DFT results

a single Ir adatom on Re(0001) | r²SCAN+rVV10 | nearest-neighbour distance to Re at the saddle point for the most facile hop 2.39 Å | height h at the TS of the most favorable hop, above the top atom of the clean surface 1.84 Å | q_Bader(TS), lowest-barrier hop -0.63 e | absolute value of the Hirshfeld-projected spin moment on the adatom, easiest-hop TS 0.29 μ_B